{"formula": "cubic TiO₂ (titanium(IV) oxide)", "sg": "Fd-3m", "xc": "Buckingham (force field)", "total-energy difference E − E_P3121 [meV/atom]": -13.90}
{"formula": "trigonal elemental selenium", "sg": "P3₂21", "xc": "LDA", "remark": "doubtful: it includes the strain energy of another functional's geometry", "total-energy difference E − E_P3121 [meV/atom]": 0.04}